DFT results

r2SCAN run on GaSb in F-43m, in shear on (111) along [-1-12], other stresses relaxed finished: separation of the gallium–antimony neighbours most extended by the load when sheared to 31.5% strain = 2.836 angstrom